Computed values

HSE06 ΔSCF on r2SCAN geometries gives an In atom (neighbours O at 2.04, 2.08, 2.08 and 2.09 Å; nearest metal In at 3.12 Å; 2.55 Å from the defect) at interstitial H (charge +1; as a hydroxyl; nearest metals Zn at 2.4 Å, In at 2.6 Å, Ga at 2.6 Å, In at 2.8 Å and In at 2.9 Å) in InGaZnO₄ (amorphous, quench rate = 270 K/ps) (remark: not checked against measurements; a learned potential made the glass; without the cell's charged background, about 0.2 eV higher per unit of positive charge) a ΔBE(In 3d) relative to the In mean in the defect-free film of 0.54 eV.
rev-vdW-DF2 gives c-[C(CH₂CH₃)(SiCl₂)CHCHCHCH] adsorbed on CoSi₂(111) with Si termination (remark: this method missed its lab check) a formation energy relative to CH₄(g), SiH₄(g), HCl(g) and H₂(g) of 4.06 eV.
r2SCAN molecular dynamics gives one impact of a neutral 25 eV He atom on Si(100)-(2×1), with one H on each dimer atom (incident along the normal, on a line that passes 1.92 Å from Si 1.2 Å below the top and 0.14 Å from Si 2.5 Å below the top, slab at 0 K, depths below the host's highest atom, negative above it) (remark: the pseudopotentials make the closest collision's repulsion too low; one trajectory, not a mean) a slab kinetic energy at 12.1 fs of 0.45 eV, a slab kinetic energy at 13.1 fs of 2.13 eV, a slab kinetic energy at 18.8 fs of 8.31 eV, a slab kinetic energy at 23.6 fs of 6.37 eV, a slab kinetic energy at 30.8 fs of 5.01 eV and a slab kinetic energy at 35.6 fs of 4.67 eV.
ωB97M-V//ωB97X-D3(BJ) predicts that the gas-phase fragmentation of precursor ion [Cd(OH)]⁻ to product ion [OH]⁻ by neutral loss of Cd (remark: not checked against measurements) has a ΔE of dissociation at 0 K of 1.44 eV.
r2SCAN-D4/SMD//B3LYP-D4 predicts that the aqueous cleavage of the B-N bond of B(OH)2-NHBH2 (a cluster model of boron nitride) by HF (3 further explicit waters, etchant at 1 mol/L, associative path) (remark: this method missed its lab check; in ωB97M-V/SMD it lies below a neighboring minimum, so is no barrier from that side) has a ΔG‡ for B-N bond cleavage via TS3 measured from the separated reactants at 25 °C of 40.7 kJ/mol.
ωB97M-V/SMD//B3LYP-D4 with no outer waters predicts that the aqueous equilibrium [Sr(H2O)9]²⁺ + SO4²⁻ ⇌ [Sr(SO4)(H2O)7] + 2 H2O (ligand, in any protonation state: sulfate) (remark: this method missed its lab check; the method's mean absolute error on like measurements is 8.1 log units) has a decadic logarithm of the complexation constant at 25 °C of 6.3 and a standard free energy of reaction (ΔG°_r, 25 °C) of -35.8 kJ/mol.
RPBE//rev-vdW-DF2 predicts that an adlayer of Cp on Si-terminated ZrSi2(021) (axes c < a < b) (cell cross-section 1.53 nm^2) (remark: not checked against measurements) has an average formation energy per adsorbate at a coverage of 4.6 nm⁻², relative to gas-phase CH₄ and H₂ of 7.31 eV and an average formation energy per adsorbate at a coverage of 5.2 nm⁻², relative to gas-phase CH₄ and H₂ of 7.54 eV.
r2SCAN gives ZrO₂ (polar orthorhombic, Pca2_1) with Si on 6.25% of cation sites, dopants filling adjacent cation planes in turn, the planes perpendicular to the orthorhombic c axis of the polar phase (Zr₃₀Si₂O₆₄ cell at zero stress, coherent polarization reversal along the Pbcm pathway, O ions moving across the cation planes) (remark: the same calculation in r2SCAN+rVV10 missed its lab check; real films switch at far lower fields) an ideal coercive field from the steepest point of the switching energy profile, forward of 16.5 MV/cm and an intrinsic switching field from the maximum slope of the energy path, backward of 16.5 MV/cm.
ωB97M-V//ωB97X-D3(BJ) predicts that the electron-attachment-induced fragmentation of vapor-phase C₃F₆ into CF₂CFCF₂⁻ and neutral F (parent molecule: hexafluoropropene) (remark: not checked against measurements) has a 0 K thermochemical threshold energy of 3.61 eV.
ωB97M-V/SMD//B3LYP-D4 predicts that water attack that cleaves the Ge–N bond of the oxidized germanium nitride surface model Ge(OH)₃-NH₂ in an aqueous medium (associative mechanism, in pure water, 3 extra water molecules treated explicitly) (remark: this method missed its lab check) has a largest free energy barrier at 25 °C measured from the reactants or any preceding minimum of 44.8 kJ/mol and a log10 of the Eyring rate constant per bond (s⁻¹) in pure water at 25 °C of 4.9.
HSE06 on r2SCAN geometries gives a Ga atom (neighbours O at 1.79, 1.81 and 1.86 Å; nearest metal Ga at 2.78 Å; 1.91 Å from the defect) at an O vacancy (charge +1; the missing O was bonded to 2 Ga and 1 Zn; nearest metals Ga at 1.9 Å, Zn at 1.9 Å, Ga at 1.9 Å, Ga at 3.1 Å and Ga at 3.3 Å) in amorphous In-Ga-Zn oxide (In:Ga:Zn = 1:2:1) (remark: not checked against measurements; a learned potential made the glass; the structure isn't a minimum in HSE06; this method's Ga and In couplings were 30 to 70% too small in two measured radicals; the isotropic part lacks core polarization; this form is never the stable one in HSE06) an a_iso for ⁶⁹Ga of 476 MHz, a principal value of A(⁶⁹Ga) with the smallest magnitude of 440 MHz, a ⁶⁹Ga hyperfine coupling Ayy (intermediate-magnitude principal value) of 443 MHz and a gallium-69 principal hyperfine parameter A of largest magnitude of 543 MHz.
HSE06 + Boltzmann transport with a constant relaxation time predicts that Pd₂BaAs₂ (space group No. 139) (r2SCAN-relaxed structure) (remark: the same calculation in r2SCAN missed its lab check on Hall coefficients for a constant mean free path; a component's sign depends on the scattering that is assumed; so anisotropic that a polycrystal's value can lie far from the mean) has a normal Hall coefficient at 295 K (low field along a, negative for n-type conduction) of 1.50 ×10⁻¹⁰ m³/C, an initial slope dρ_H/dB of the ordinary Hall resistivity at 295 K for B ∥ c (negative if electron-like) of 1.62 ×10⁻¹⁰ m³/C and a direction-averaged ordinary low-field Hall coefficient RH at 295 K (negative for electrons) of 1.54 ×10⁻¹⁰ m³/C.
r2SCAN+rVV10 gives a surface Cu atom (bonded to 9 Cu, and to Si of the adsorbate; level with the adsorbate-free surface's top heavy atom) beside the adsorbed product of the step SiH4 → SiH3* + H* on adsorbate-free Cu (111) facet (surface concentration Γ = 1.14 nm⁻²) (remark: the product may have lower forms) a shortest Cu–Cu bond length of 2.48 Å, a longest Cu–Cu bond of 2.57 Å and a Cu–Si bond length to the adsorbate of 2.40 Å.
harmonic transition-state theory on r2SCAN+rVV10//rev-vdW-DF2 predicts that breakdown of SiHCH₃ already adsorbed on ruthenium (0001) into CH₃* and SiH* (remark: the same calculation in rev-vdW-DF2 missed its lab check on barriers; a bond is so stretched that an adsorbate may be little more than its pieces; the barrier may be far too high, as the path may not begin at the reactant's lowest pose) has a log10 of the rate constant of the forward reaction in s⁻¹ at 200 °C of 0.2, a log10 of the rate constant of the forward reaction in s⁻¹ at 300 °C of 2.3 and a log10 of the rate constant of the forward reaction in s⁻¹ at 400 °C of 3.8.
harmonic transition-state theory on optB88-vdW//rev-vdW-DF2 predicts that AlH₂(CH₃)* → AlH₂* + CH₃* on Al/Co-terminated CoAl(110) (remark: the same calculation in rev-vdW-DF2 missed its lab check on barriers; no saddle, as the path falls straight to the products) has a log10 of the rate constant of the forward reaction in s⁻¹ at 200 °C of -0.1, a log10 of the rate constant of the forward reaction in s⁻¹ at 300 °C of 1.9, a log10 of the rate constant of the forward reaction in s⁻¹ at 400 °C of 3.3, a log10 of the reverse rate constant in s⁻¹ at 300 °C, per site at unit coverages of 8.7 and a log10 of the reaction probability per gas-surface collision at 300 °C of 0.0.
optB86b-vdW on r2SCAN geometries gives neutral Vac_Hf in HfB₂ (space group No. 191) (chemical potentials bounded by the elemental phases or spontaneous vacancy formation, competing compounds not considered) (remark: not checked against measurements; may not be converged with the cell's size) a formation energy in the Hf-rich limit of 4.76 eV and a formation energy in the B-rich limit of 1.63 eV.
DD-r2SCAN predicts that the (Oᵢ + Oᵢ) complex in α-quartz SiO₂ (space group No. 154) (minimum-energy configuration at every charge state) (remark: not checked against measurements) has an Ω_rel for q = -1 with EF at the valence-band maximum of 42.1 Å³ and a defect relaxation volume in charge state -1 at EF = E_CBM of 21.4 Å³.
r2SCAN-D4//ωB97X-D3(BJ) gives the gas-phase dissociation TaO(OMe)2 → Ta(OMe)2 + O (remark: not checked against measurements; a ground state's spin is unsure) a BDE at 0 K of 7.94 eV.
r2SCAN ΔSCF on r2SCAN+rVV10 geometries gives an O atom (bonded to 3 Co of the surface) of the adsorbed product of the step MoO2Cl2 → MoOCl2* + O* on adsorbate-free Co (0001) facet (surface concentration Γ = 1.19 nm⁻²) (remark: its lab check passed, but had no case like this; the product may have lower forms) an O 1s core-level binding energy relative to EF (calibrated against one experimental peak) of 529.19 eV.
ωB97M-V//ωB97X-D3(BJ) predicts that gaseous B(NEt2) (name: (diethylamido)boron) (remark: not checked against measurements) has an IE_ad of 8.02 eV.
CCSD(T)//ωB97X-D3(BJ) gives the gas-phase dissociation SiMe(OH)2 → SiMe(OH) + OH (remark: not checked against measurements) a BDE at 0 K of 3.90 eV.
CCSD(T)//ωB97X-D3(BJ) gives the dissociative (e,2e) ionization of gas-phase IrH(CO)₃ to CO⁺ and neutral IrH(CO)₂ (remark: not checked against measurements) a 0 K thermochemical threshold energy of 15.88 eV.
ωB97X-D3(BJ) gives the HfI₄···cyclo[OSiH₂OSiH₂OSiH₂OSiH₂] reactant complex leading to Hf(OSiH₂OSiH₂OSiH₂OSiH₂I)I₃ in the gas phase (singlet; second reactant: a molecular model of a siloxane ring of four Si; surface modeled: silica) an entropy relative to the separated reactants at 298 K and 1 bar of -182.5 J/(mol K) and a sum of Hirshfeld charges on the atoms of the first reactant of -0.03 e.
ωB97M-V//r2SCAN+rVV10 gives O₃ adsorbed at the bare (001) face of monoclinic HfO₂ (adsorbed without dissociation, 0.95/nm²) (remark: the surface is metastable, as it has a lower form; at best metastable, as a reacted form is lower in r2SCAN+rVV10; a bond of the surface opens) an electronic adsorption energy ΔE_ads, exothermic negative of -1.94 eV.